According to SevenNet-0 (machine-learned potential), MoAu3 [Pmmn, No. 59] (remark: doubtful: it relaxed to a cell whose proportions differ from the given one's by over 8%) has a lowest optical phonon at the zone centre (negative if imaginary) of 40.99 cm⁻¹.
According to MACE-MPA-0 (machine-learned potential), CoAu2Sn4 [C2/m, No. 12] has a lowest optical phonon at the zone centre (negative if imaginary) of 43.10 cm⁻¹.
At the PBEsol level, Ti3RuZn2 [P4/mmm, No. 123] shows a lowest optical phonon at the zone centre (negative if imaginary) of 113.5 cm⁻¹.
At the PBEsol level, H-type La2Si2O7 [P-1] (-1.6% uniaxial strain along [010]) shows a lowest optical phonon at the zone centre (negative if imaginary) of 50.15 cm⁻¹, a mean electronic relative permittivity of 3.785 and a long-wavelength refractive index (mean over directions) of 1.946. When unstrained La2Si2O7 (phase not stated) is measured, the refractive index is 1.752 (at 589 nm, least principal value).